[RPBE//r2SCAN+rVV10] bare α-Al2O3(0001), reaction Al(hfac)2* + Hhfac(g) → Al(hfac)3* + H* (on O) at a top Al atom (originally bonded to 3 O), 1.37 nm² cell (remark: not checked against measurements; a state may be metastable; crowded by its periodic images): reaction energy of the ligand uptake step = -0.47 eV
[ωB97X-D3(BJ)] gaseous P(tBu)⁻, doublet, anion of: (tert-butyl)phosphorus: distance between the central P atom and a coordinating C atom = 1.899 Å
[r2SCAN on r2SCAN+rVV10 geometries] Ir(111), with a quarter layer of O in fcc hollows (2×2), Cl atom (bonded to Ir of the surface) of reacted TaCl5 (split into Cl4Ta (on Ir and O) and Cl (on Ir)), coverage 0.98 per nm² (remark: other products may be lower): ground-state partial charge on Cl from Bader analysis = -0.37 e, q_Bader(Cl) with the core hole (hole charge included) = 0.07 e, adsorbate's uptake of Bader electrons in response to core ionisation (overstates the charge transfer) = 0.64
[RPBE on rescaled rev-vdW-DF2 geometries] Cl in place of one Co atom 0.7 Å below the Si-terminated CoSi2(111) surface (remark: the same calculation in rev-vdW-DF2 missed its lab check on pure metals; the thin clean slab is slightly more stable with its upper planes slid; metastable, as the impurity lies over 1 eV lower away from the site): formation energy of substitutional Cl on the Co site, with μ_Cl from gas-phase HCl − ½ H2 and μ_Co from ferromagnetic bulk Co = 3.33 eV, segregation energy relative to the equivalent site 3.8 Å below the surface (negative if this site is favored) = -0.88 eV
[a collision-limit estimate on CCSD(T)//PBE0-D3(BJ)] gas-phase reaction AlMe(NMe2)2 → AlMe(NMe2) + NMe2 (remark: not checked against measurements): log10 of an upper bound on the high-pressure rate constant in s⁻¹ at 200 °C = -23.0, log10 of an upper bound on the high-pressure rate constant in s⁻¹ at 300 °C = -15.6, log10 of an upper bound on the high-pressure rate constant in s⁻¹ at 400 °C = -10.4
[r²SCAN] a-In–Ga–Zn–O with cation ratio In:Ga:Zn = 10:1:1, O atom (bonded to 3 In and 1 Zn; 2.79 Å from the defect) at an O vacancy holding one H (charge +1; as H on metal; the missing O was bonded to 3 In and 1 Zn; nearest metals In at 2.1 Å, In at 2.2 Å, Zn at 2.4 Å, In at 2.8 Å and In at 3.4 Å) (remark: such values missed their lab check; a learned potential made the glass): ¹⁷O quadrupole coupling C_Q (eQV_zz/h) = 4.10 MHz, electric field gradient asymmetry parameter = 0.61
[HSE06 (relaxed in HSE06)] a-In-Ga-O (In:Ga = 1:2) containing an Cl_i defect, at a site where it relaxes in charge state -1 to a chloride ion with one Cl–Ga bond of 2.50 Å and two Cl–In bonds of 2.85 and 2.87 Å, Fermi level at the CBM, relative to ½Cl2 (remark: a learned potential made the glass; not checked against measurements; one site in one model): energy of formation for charge state -1 = -0.25 eV
[RPBE//rev-vdW-DF2] the reaction Cu(cyclo[CCH2CH2CHCHCH2CH2CH])* → Cu* + cyclo[CCH2CH2CHCHCH2CH2CH]* on Al-terminated θ-CuAl2(001) (remark: this method puts whole depositions too far uphill; the surface itself rearranges): ΔEr (each adsorbed species calculated separately) = -0.02 eV
[binary-encounter-Bethe (BEB) theory on Hartree-Fock orbitals with an ωB97M-V threshold] gaseous Ir(PF3)3, name: tris(trifluorophosphine)iridium (remark: not checked against measurements; Hartree-Fock's electronic state may differ from DFT's): electron-impact total ionization cross section (TICS) at 10 eV = 0.180 Å², electron-impact total ionization cross section (TICS) at 12 eV = 0.658 Å², electron-impact total ionization cross section (TICS) at 15 eV = 1.78 Å², electron-impact total ionization cross section (TICS) at 20 eV = 3.86 Å², electron-impact total ionization cross section (TICS) at 30 eV = 9.56 Å², electron-impact total ionization cross section (TICS) at 50 eV = 16.0 Å²
[ωB97M-V//r2SCAN+rVV10] clean GaAs(001)-β2(2×4), strained by −3.0% in its plane, reaction 2 As (top layer) → As2(g) + a dimer vacancy (desorption of a group V dimer) at the two atoms of one dimer (bare As and bare As), dimer in the top layer, surface cell of 2.40 nm² (remark: not checked against measurements; for the first to leave a perfect terrace): energy change of reaction, final state = separated products = 3.47 eV
[r2SCAN on HSE06 geometries] monoclinic InGaZnO4 [P2/m], hydrogen–vacancy defect pair (H(i)–V(Zn)), Ga and Zn ordered in rows, charge 0, spin 1/2, about C1 symmetry, nucleus: O with 1 Ga at 1.89 Å and 1 Zn at 2.00 Å, with the most spin (remark: this charge is never the stable one): ¹⁷O nuclear quadrupole coupling e²Qq/h = -12.6 MHz, site spin magnetisation (Voronoi-cell integration) = 0.784 electrons
[HSE06] zinc-blende InP [F-43m], indium vacancy (V(In)), charge 0, spin 1/2, about Cs symmetry, nucleus: P with 3 P at 2.25 Å, part of the defect, 5.2 Å from the atom with the most spin (remark: a lower, rearranged state exists; the state is in doubt; rough, as it's sensitive to the k-mesh; the isotropic part lacks core polarization): isotropic hfcc a(³¹P) = 1.65 MHz, ³¹P anisotropic hyperfine coupling constant b (A∥ = a + 2b) = 0.50 MHz